We ran transition-state theory on rev-vdW-DF2//r2SCAN+rVV10 on the reaction H* + H* → H2(g) (recombinative desorption) at the two atoms of one dimer (Si-H and Si-H) on H-passivated Si(001)-(2×1) with +1.5% biaxial in-plane strain (2.44 nm² cell) (remark: r2SCAN+rVV10 missed its lab check on barriers) and found that its log10 k (k in s⁻¹) at 400 °C is -4.9, its log10 k (k in s⁻¹) at 600 °C is -0.7, its log10 k (k in s⁻¹) at 800 °C is 2.0 and its log10 k (k in s⁻¹) at 1000 °C is 3.8. We ran transition-state theory on HSE06-D3(BJ)//r2SCAN+rVV10 with a ωB97M-V cluster correction on the etch step (*O)2(*S)SiF + HF(g) + HF(g) → (*O)2SiF2 + *SH + HF(g) (HF breaking the Si-S back bond, with a second HF as the proton's relay; S in place of one of the site's O neighbours) on hydroxylated (101) face of α-cristobalite (SiO2) bearing 4.9 Q³ silanols per nm² (1.63 nm² cell) (remark: r2SCAN+rVV10 missed its lab check on barriers) and found that its log10(k/s⁻¹) for barrier crossing from the adsorbed state at 25 °C is -12.8, its log10(k/s⁻¹) for barrier crossing from the adsorbed state at 250 °C is -2.5 and its log10(k/s⁻¹) for barrier crossing from the adsorbed state at 600 °C is 3.1.